When a neutral C vacancy in Zr2CS MAX phase (space group P63/mmc) (32-atom cell) is calculated with r2SCAN, the density of states N(E) averaged over approximately E_F ± 0.4 eV is 0.331 states/eV per atom.
When the (100) surface of HfZrN (space group Pmn21) (6.6 Å film) is calculated with r2SCAN, the work function Φ is 3.16 eV.